DFT results

When diffusion of interstitial Be in β-silicon nitride (path: the lowest for long-range travel along one line, charge +2) is calculated with DFT-r2SCAN (remark: not checked against measurements), the migration energy is 0.32 eV.
We ran RPBE on Zr on Si's site paired with one Si vacancy in ZrSi in Cmcm (remark: the same calculation in r2SCAN missed its lab check on diffusion in compounds; a lower path may exist) and found that its migration barrier along b is 4.16 eV and its activation energy for diffusion along b (formation + migration), stoichiometric crystal at 300 °C is 9.55 eV.
When diffusion of interstitial Co in divanadium nitride in P3̄1m is calculated with PBEsol on r2SCAN geometries (remark: not checked against measurements), the migration barrier within the (001) plane is 1.77 eV, the E_m (3D) is 2.15 eV and the solution energy at the highest saddle point, relative to bulk Co is 5.06 eV.
We ran DFT-r2SCAN on O-vacancy-assisted migration of O-site N in periclase (magnesia) (path: the lowest for long-range travel, charge +1) (remark: not checked against measurements) and found that its migration energy is 2.58 eV.
We ran RPBE on the Cu adatom on Al-terminated D513 Cu2Al3(0001) (outermost atoms shifted to the lowest-energy configuration found without enlarging the as-cut cell) (remark: the same calculation in r2SCAN missed its lab check on pure metals' adatoms; this form of the face wouldn't be stable in equilibrium) and found that its migration energy is 0.96 eV.
When Cu migration by the interstitial mechanism in monoclinic HfO2 in P21/c (path: the lowest for long-range travel, charge +2) is calculated with DFT-HSE06 (remark: not checked against measurements), the migration energy is 3.12 eV.
When Li migration by the interstitial mechanism in HfZrO4 in Pc (an ordered alloy, path: the lowest for long-range travel along one line, charge +1) is calculated with DFT-PBEsol (remark: not checked against measurements), the migration energy is 1.16 eV.
We ran DFT-r2SCAN on Ga-vacancy-assisted migration of Ga-site Si in wurtzite gallium(III) nitride (path: the lowest for long-range travel within one plane, charge -2) (remark: not checked against measurements) and found that its migration energy is 3.54 eV.
When the W vacancy on bcc W(211) (in a larger cell of 165 sites, ideal cut) is calculated with RPBE (remark: the same calculation in r2SCAN missed its lab check on pure metals' adatoms), the E_m∥, migration barrier in the [1̄11] direction is 1.37 eV and the migration barrier across [1̄11] is 2.07 eV.
We ran RPBE on nickel–silicon divacancy in nickel disilicide in Fm3̄m (remark: the same calculation in r2SCAN missed its lab check on diffusion in compounds) and found that its migration energy is 1.34 eV and its E_sp − E_unrec, saddle point minus unreconstructed defect is 1.34 eV.
We ran DD-PBE0 on diffusion of the As interstitial or interstitialcy along the Σ5 (210)[001] symmetric tilt grain boundary in diamond-cubic Si (charge 0) (remark: not checked against measurements) and found that its barrier height for diffusive migration along [12̄0] is 1.60 eV.
We ran RPBE on r2SCAN geometries on diffusion of interstitial Mg in cobalt disilicide in Fm3̄m (remark: not checked against measurements) and found that its E_m (3D) is 2.36 eV and its solution energy at the highest saddle point, relative to bulk Mg is 3.77 eV.
When the Ir adatom on fcc Ir(331) (in a larger supercell of 180 lattice sites, no surface reconstruction) is calculated with RPBE (remark: the same calculation in r2SCAN missed its lab check), the E_m∥, migration barrier in the [1̄10] direction is 0.97 eV and the migration barrier across [1̄10] is 1.36 eV.
When atomic Si(ads) on the Si-terminated (101) plane of MnP-type NiSi (outermost atoms shifted to the lowest-energy configuration found without enlarging the as-cut cell) is calculated with RPBE (remark: the same calculation in r2SCAN missed its lab check on pure metals' adatoms; a lower path may exist; this form of the face wouldn't be stable in equilibrium), the migration barrier across [010] is 0.80 eV.
When an Al vacancy (VAl) in ruthenium aluminide in Pm3̄m is calculated with DFT-PBEsol (remark: the same calculation in r2SCAN missed its lab check on diffusion in compounds; its lowest form is Ru vacancy plus Ru on Al's site; uses lower magnetic states in which it wasn't relaxed), the migration energy is 2.76 eV, the Q (formation plus migration), stoichiometric crystal at 300 °C is 5.31 eV and the E_sp − E_unrec, saddle point minus unreconstructed defect is 1.88 eV.
When Ti-vacancy-assisted migration of Ti-site Au in δ-titanium mononitride (path: the lowest for long-range travel) is calculated with RPBE (remark: not checked against measurements), the migration energy is 3.72 eV, the pressure derivative of the migration barrier, dE_m/dP is 5.6 Å^3, the minimum ∂E_m/∂ε_biax over orientations, (001) plane, tensile strain positive is -155 meV/%, the biaxial strain sensitivity of the activation energy for migration, (001) plane, tension positive, signed maximum over orientations is -136 meV/%, the (∂E_m/∂ε)_min over orientations, uniaxial stress along [100], tension positive is -63 meV/% and the max. dE_m/dε over orientations (uniaxial stress ∥ [100], tensile ε > 0) is -47 meV/%.
We ran RPBE on r2SCAN geometries on Al migration by the interstitial mechanism in WSi2 in I4/mmm (remark: not checked against measurements) and found that its migration barrier within the (001) plane is 0.90 eV and its upper bound on the migration barrier for three-dimensional diffusion is 3.39 eV.
We ran DFT-PBEsol on the surface vacancy on fcc Cu(111) (in a larger supercell of 150 lattice sites, no surface reconstruction) (remark: the same calculation in r2SCAN missed its lab check on pure metals' adatoms) and found that its migration energy is 0.75 eV.
We ran DFT-PBEsol on interstitial Al in Al8Mo3 in C2/m (cell with β = 101°) (remark: the same calculation in r2SCAN missed its lab check on diffusion in compounds; the path runs obliquely to this direction) and found that its activation energy for migration along [001] is 1.26 eV and its activation energy for diffusion along c (formation + migration), stoichiometric crystal at 300 °C is 5.07 eV.
We ran RPBE on the Si adatom on Si-terminated CsCl-type RuSi(210) (ideal cut, lowest-energy termination) (remark: the same calculation in r2SCAN missed its lab check on pure metals' adatoms; this ideal face wouldn't be stable in equilibrium) and found that its E_m∥, migration barrier in the [001] direction is 0.77 eV and its migration barrier across [001] is 1.18 eV.
We ran DFT-r2SCAN on a Si vacancy (VSi) in yttrium monosilicide in Cmcm (remark: this method missed its lab check on diffusion in compounds; a lower path may exist; uses lower magnetic states in which it wasn't relaxed) and found that its activation energy for migration along [100] is 4.19 eV, its activation energy for diffusion along a (formation + migration), stoichiometric crystal at 300 °C is 6.27 eV, its migration barrier along b is 4.30 eV and its activation energy for diffusion along b (formation + migration), stoichiometric crystal at 300 °C is 6.38 eV.
When diffusion of interstitial Au in titanium disilicide in Fddd (lattice parameters a < b < c) is calculated with PBEsol on r2SCAN geometries (remark: not checked against measurements), the energy barrier for migration parallel to [110] is 0.87 eV, the E_m (3D) is 0.96 eV and the solution energy at the highest saddle point, relative to bulk Au is 4.28 eV.
We ran DFT-HSE06 on Hf migration by the interstitial mechanism in zinc-blende SiGe in F-43m (an ordered alloy, path: the lowest for long-range travel, charge +1) (remark: a change of spin could lower the barrier; not checked against measurements) and found that its migration energy is 2.22 eV, its pressure derivative of the migration barrier, dE_m/dP is 12.1 Å^3, its slope of migration energy vs. tensile biaxial strain in the (001) plane is -83 meV/%, its (∂E_m/∂ε)_min over orientations, uniaxial stress along [110], tension positive is -65 meV/% and its max. dE_m/dε over orientations (uniaxial stress ∥ [110], tensile ε > 0) is -15 meV/%.
We ran optB86b-vdW on r2SCAN geometries on vacancy-mediated Cu diffusion in tantalum disilicide in P6₂22 (substituting for Ta, as a complex with a vacant Ta site) (remark: not checked against measurements; an upper bound; activation energies built on it missed their lab check) and found that its E_m (3D) is 5.15 eV and its maximum saddle-point energy of the dopant-moving jumps, with the lowest dopant–vacancy pair as zero is 1.70 eV.